DFT results

We ran rSCAN on Cd₄ZnHgTe₆ (Pm) (remark: doubtful: it includes the strain energy of another functional's geometry) and found that its enthalpy of mixing ΔH_mix from the Pm end members Cd₂HgTe₃ and Cd₂ZnTe₃ is 2.507 meV/atom.